Computed values

LAK ΔSCF on r²SCAN geometries run on indium zinc oxide (amorphous, 2 In per 1 Zn), O atom (of a hydroxyl; neighbours Zn at 2.06 Å (which has 4 O), In at 2.23 Å (6 O), In at 2.31 Å (6 O); H at 0.980 Å; 0.98 Å from the defect) at interstitial H (charge +1; as a hydroxyl; nearest metals In at 2.6 Å, Zn at 2.6 Å, In at 2.7 Å, In at 3.1 Å and In at 3.2 Å) (remark: a learned potential made the glass; includes a lasting rearrangement of the glass; without the cell's charged background, about 0.2 eV higher per unit of positive charge) finished: O 1s binding energy relative to the average for oxygen in the defect-free film = 1.58 eV
PBEsol ΔSCF on HSE06 geometries run on monoclinic HfO2(001) on amorphous SiO2, O atom (bonded to 4 Hf at 2.07 to 2.79 Å; 1.9 Å from the defect's centre; 2.2 Å into the monoclinic HfO2 from the interface) at an O vacancy (charge +2; 1.5 Å into the monoclinic HfO2 from the interface) in a stack (remark: atoms' shifts narrowly missed their lab check; one small model of the interface) finished: O 1s core-level shift (CLS) referenced to the mean binding energy within the m-HfO₂ in the absence of the defect = 1.14 eV, O 1s ΔBE, initial-state part (ref. mean line inside defect-free m-HfO₂) = 1.25 eV, O 1s core-level shift due to final-state effects, taking as reference the mean line inside the defect-free monoclinic HfO₂ layer = -0.11 eV
r²SCAN ΔSCF run on α-quartz silica [P3₂21, no. 154], B at an interstitial site, charge +1, atom: O with 1 B at 1.31 Å and 1 Si at 1.63 Å, part of the defect (remark: such values missed their lab check) finished: ΔBE(O 1s) vs. defect-free bulk = 1.54 eV, O 1s initial-state CLS vs. defect-free bulk = 1.48 eV, final-state relaxation contribution to the O 1s BE shift from the perfect-lattice value = 0.06 eV
r²SCAN ΔSCF on HSE06 geometries run on SiO₂ on (001)-oriented Si₀.₇₅Ge₀.₂₅ strained to match the silicon lattice, O atom (bonded to 2 Si at 1.59 to 1.74 Å with an angle of 125°; 3.4 Å from the defect's centre; 1.4 Å into the amorphous SiO2 from the interface) at an O vacancy with added F (charge -1; 3.8 Å into the amorphous SiO2 from the interface) in a stack (remark: atoms' shifts narrowly missed their lab check; one small model of the interface; the alloy is an ordered stand-in) finished: O 1s BE shift (reference: mean peak position inside the amorphous SiO₂, defect absent) = -2.05 eV
LAK ΔSCF on r²SCAN geometries run on non-crystalline InGaZnO₄, O atom (neighbours Ga at 1.87 Å (which has 4 O), Ga at 1.87 Å (4 O), In at 2.11 Å (5 O); 2.53 Å from the defect) at an O vacancy holding one H (charge +1; as H on metal; the missing O was bonded to 3 In and 1 Ga; nearest metals In at 2.1 Å, In at 2.2 Å, Ga at 2.3 Å, In at 2.3 Å and Ga at 3.3 Å) (remark: not checked against measurements; a learned potential made the glass; without the cell's charged background, about 0.2 eV higher per unit of positive charge) finished: O 1s binding energy relative to the average for oxygen in the defect-free film = 0.93 eV
LAK ΔSCF on r²SCAN geometries run on monoclinic HfO2(010) between W(110) electrodes with 5.6 more O per nm², O atom (bonded to 1 Hf at 2.01 Å and 2 W at 2.02 to 2.09 Å; 2.6 Å from the defect's centre; 1.6 Å into the monoclinic HfO2(010) from the electrode's outer plane) at interstitial N (1.7 Å into the monoclinic HfO2(010) from the electrode's outer plane) in a stack (remark: atoms' shifts narrowly missed their lab check; one small model of the interface; atoms move off their sites; the shift's zero is unsure by a few tenths of an eV) finished: ΔBE(O 1s) vs. the defect-free m-HfO₂(010) mean at 3–5.5 Å from the metal = -0.93 eV
LAK ΔSCF on r²SCAN geometries run on indium zinc oxide (amorphous, 5 In per 1 Zn), O atom (of a hydroxyl; neighbours In at 2.26 Å (which has 6 O), In at 2.32 Å (5 O), In at 2.41 Å (6 O); H at 0.990 Å; 0.99 Å from the defect) at interstitial H (charge +1; as a hydroxyl; nearest metals In at 2.6 Å, In at 2.7 Å, In at 2.9 Å, In at 3.0 Å and In at 3.2 Å) (remark: a learned potential made the glass; without the cell's charged background, about 0.2 eV higher per unit of positive charge) finished: O 1s binding energy relative to the average for oxygen in the defect-free film = 1.73 eV
r²SCAN ΔSCF on r²SCAN+rVV10 geometries run on hydroxylated hexagonal La₂O₃(0001) (10.0 OH/nm²), O atom (in ClMoO2; bonded to Mo) of the adsorbed product of the step O-H* + MoO2Cl2 → O-MoO2Cl* + HCl, adsorbed at an areal density of 0.83/nm² (remark: not checked against measurements; one of several forms of this termination; the surface is metastable, as it has a lower form; the product may have lower forms; a little less sure, as it converged slowly) finished: E_B(O 1s) − E_B(O 1s, O bonded to Mo in MoO₂Cl₂ gas) = -3.88 eV, core-hole screening part of the O 1s CLS relative to O bonded to Mo in an isolated MoO₂Cl₂ molecule = -1.42 eV
RPBE ΔSCF on r²SCAN+rVV10 geometries run on bare, distorted (100) surface of cubic TaN, O atom (bonded to C, and to Ta of the surface; accepting an H bond from O) of intact adsorbed acetylacetone (enol), adsorbed at an areal density of 0.65/nm² (remark: not checked against measurements; the thin slab distorts; the surface is metastable, as it has a lower form; the slab is probably too thin, so it may be 0.4 eV off; at best metastable, as a reacted form is lower) finished: core-level O 1s binding-energy shift (relative to O bonded to C in gaseous Hacac, after adding the adsorbate-free surface's work function) = -2.22 eV
r²SCAN ΔSCF run on non-crystalline In₂O₃, O atom (of a hydroxyl; neighbours In at 2.16 Å (which has 5 O), In at 2.43 Å (6 O), In at 2.44 Å (6 O); H at 0.978 Å; 0.98 Å from the defect) at interstitial H (charge -1; as a hydroxyl; nearest metals In at 2.7 Å, In at 2.7 Å, In at 2.8 Å, In at 3.0 Å and In at 3.1 Å) (remark: a learned potential made the glass; it may ionize in a larger cell; metals trap two of the electrons, and in HSE06 such forms are almost never as stable as charge +1; without the cell's charged background, about 0.2 eV higher per unit of positive charge) finished: O 1s binding energy relative to the average for oxygen in the defect-free film = 1.04 eV
HSE06 ΔSCF on r²SCAN geometries run on amorphous indium gallium zinc oxide with an atomic ratio of In:Ga:Zn = 5:1:3, O atom (neighbours In at 2.05 Å (which has 5 O), In at 2.10 Å (6 O), In at 2.12 Å (6 O)), quenched structure 3, no defects (remark: not checked against measurements; a learned potential made the glass) finished: O 1s binding energy relative to the average for oxygen in the defect-free film = -0.55 eV
PBEsol ΔSCF on r²SCAN+rVV10 geometries run on bare RuAl(110) surface, O atom (in C10H9Co2O4; bonded to C, and to Ru of the surface) of reacted dicobalt hexacarbonyl tert-butylacetylene (split into C10H9Co2O4 (on Al and Ru), 2 × CO (on Ru) and H (on Ru)), adsorbed at an areal density of 1.00/nm² (remark: not checked against measurements; other products may be lower) finished: core-level O 1s binding-energy shift (relative to O bonded to C in gaseous CCTBA, after adding the adsorbate-free surface's work function) = -3.72 eV
LAK ΔSCF on r²SCAN geometries run on amorphous In-Ga oxide (In:Ga = 2:1), O atom (neighbours Ga at 1.89 Å (which has 4 O), Ga at 2.02 Å (5 O), In at 2.19 Å (7 O), In at 2.23 Å (6 O)), defect-free, quenched sample 2 (remark: not checked against measurements; a learned potential made the glass) finished: O 1s binding energy relative to the average for oxygen in the defect-free film = 0.75 eV
r²SCAN ΔSCF run on amorphous In-Ga-Zn oxide (In:Ga:Zn = 5:1:6), O atom (neighbours Zn at 1.94 Å (which has 4 O), Zn at 1.96 Å (4 O), Zn at 1.96 Å (4 O), In at 2.28 Å (6 O); 3.84 Å from the defect) at an O vacancy holding one H (charge +1; as H on metal; the missing O was bonded to 2 In and 2 Zn; nearest metals Zn at 2.0 Å, In at 2.2 Å, Zn at 2.2 Å, In at 2.3 Å and Ga at 3.7 Å) (remark: not checked against measurements; a learned potential made the glass; without the cell's charged background, about 0.2 eV higher per unit of positive charge) finished: O 1s binding energy relative to the average for oxygen in the defect-free film = -0.13 eV
HSE06 ΔSCF on r²SCAN geometries run on α-alumina, Pb incorporated on the Al sublattice, charge -1, atom: O with 3 Al at 1.78 to 1.89 Å, 1 Pb at 2.19 Å and 1 O at 2.28 Å, 2.2 Å from the defect (remark: such values missed their lab check) finished: ΔBE(O 1s) vs. defect-free bulk = -1.37 eV
r²SCAN ΔSCF on r²SCAN+rVV10 geometries run on Ru(0001), with a quarter layer of O in hcp hollows (2×2), O atom (bonded to C, and to Ru of the surface) of intact adsorbed tBuCOOH, coverage 0.99 per nm² (remark: not checked against measurements) finished: core-level O 1s binding-energy shift (relative to O bonded to C in gaseous tBuCOOH, after adding the adsorbate-free surface's work function) = -0.57 eV, initial-state part of the O 1s shift (relative to O bonded to C in gaseous tBuCOOH, after adding the adsorbate-free surface's work function) = 2.07 eV, final-state (screening) part of the O 1s shift (relative to O bonded to C in gaseous tBuCOOH, after adding the adsorbate-free surface's work function) = -2.64 eV
r²SCAN ΔSCF on r²SCAN+rVV10 geometries run on clean NiSi(010) surface (indexed in Pnma with b as the shortest axis), O atom (in C4H10AlO; bonded to C and Al, and to Si of the surface) of reacted AlMe2(OiPr) (split into C4H10AlO (on Ni and Si) and CH3 (on Si)), adsorbed at an areal density of 0.44/nm² (remark: not checked against measurements; the thin slab distorts; the surface is metastable, as it has a lower form; other products may be lower) finished: core-level O 1s binding-energy shift (relative to O bonded to C and Al in gaseous AlMe2(OiPr), after adding the adsorbate-free surface's work function) = 0.46 eV, initial-state part of the O 1s shift (relative to O bonded to C and Al in gaseous AlMe2(OiPr), after adding the adsorbate-free surface's work function) = 2.97 eV, final-state (screening) part of the O 1s shift (relative to O bonded to C and Al in gaseous AlMe2(OiPr), after adding the adsorbate-free surface's work function) = -2.51 eV
r²SCAN ΔSCF run on cubic scandium oxide [Ia-3, no. 206], complex of H at an interstitial site and F incorporated on the O sublattice, charge 0, atom: O with 4 Sc at 2.03 to 2.18 Å, 4.2 Å from the defect (remark: such values missed their lab check) finished: ΔBE(O 1s) vs. defect-free bulk = 0.25 eV, O 1s initial-state CLS vs. defect-free bulk = 0.22 eV, final-state relaxation contribution to the O 1s BE shift from the perfect-lattice value = 0.03 eV
PBEsol ΔSCF on r²SCAN+rVV10 geometries run on hydroxylated monoclinic HfO2(-111), with 2.3 terminal OH and 2.3 bridging OH per nm², O atom (bonded to P, and to Hf of the surface) of intact adsorbed BuPO3H2, coverage 0.76 per nm² (remark: not checked against measurements; at best metastable, as a reacted form is lower) finished: core-level O 1s binding-energy shift (relative to O bonded to P in gaseous BuPO3H2) = -0.36 eV
LAK ΔSCF on r²SCAN geometries run on amorphous indium gallium zinc oxide with an atomic ratio of In:Ga:Zn = 2:1:3, O atom (neighbours Ga at 1.86 Å (which has 4 O), Zn at 2.11 Å (4 O), Zn at 2.13 Å (4 O), In at 2.19 Å (5 O); 2.4 Å from the defect) at an O vacancy holding one H (charge +1; as H on metal; the missing O was bonded to 2 In, 1 Ga and 1 Zn; nearest metals In at 2.1 Å, In at 2.3 Å, Ga at 2.3 Å, Zn at 3.0 Å and Zn at 3.4 Å) (remark: not checked against measurements; a learned potential made the glass; without the cell's charged background, about 0.2 eV higher per unit of positive charge) finished: O 1s binding energy relative to the average for oxygen in the defect-free film = 0.46 eV
PBEsol ΔSCF on r²SCAN+rVV10 geometries run on bare Co(0001), O atom (in C5MoO5; bonded to C, and to Co of the surface; one of 2 alike) of reacted Mo(CO)6 (split into C5MoO5 (on Co) and CO (on Co)), coverage 1.19 per nm² (remark: not checked against measurements; other products may be lower) finished: chemical shift ΔE_b of the O 1s photoelectron line against C-bonded O in Mo hexacarbonyl vapour, on adding the substrate's work function before adsorption = -3.56 eV
HSE06 ΔSCF run on SiO₂ on (1-100) 4H-SiC, O atom (bonded to 2 Si at 1.63 to 1.64 Å with an angle of 125°; 3.0 Å from the defect's centre; 2.8 Å into the amorphous SiO2 from the interface) at a Si dangling bond (backed by three C) with added F (charge 0; 0.3 Å into the amorphous SiO2 from the interface) in a stack (remark: atoms' shifts narrowly missed their lab check; one small model of the interface) finished: ΔE_B(O 1s) relative to the same atom in the defect-free system = -0.09 eV
HSE06 ΔSCF on r²SCAN geometries run on amorphous In-Ga-Zn oxide (In:Ga:Zn = 3:2:1), O atom (neighbours Ga at 1.80 Å (which has 4 O), Zn at 1.95 Å (5 O), Ga at 2.10 Å (6 O); 2.88 Å from the defect) at interstitial H (charge -1; as H on metal; nearest metals In at 1.9 Å, In at 2.0 Å, Ga at 2.8 Å, Ga at 3.0 Å and In at 3.5 Å) (remark: not checked against measurements; a learned potential made the glass; the structure isn't a minimum in HSE06; usually not the lowest form at this charge; without the cell's charged background, about 0.2 eV higher per unit of positive charge) finished: O 1s binding energy relative to the average for oxygen in the defect-free film = 0.02 eV
r²SCAN ΔSCF run on amorphous Al₂O₃ film with W(110) top and bottom electrodes and 6.2 × 10¹⁴ cm⁻² of extra oxygen, O atom (bonded to 1 Al at 1.74 Å and 3 W at 2.03 to 2.41 Å; 1.2 Å outside the electrode's outer plane) in a stack (remark: atoms' shifts narrowly missed their lab check; one small model of the interface; the stack has a lower, rebuilt form; the shift's zero is unsure by a few tenths of an eV) finished: E_B − ⟨E_B⟩ for O 1s (average taken in amorphous Al₂O₃, 3–5.5 Å from the metal) = -0.64 eV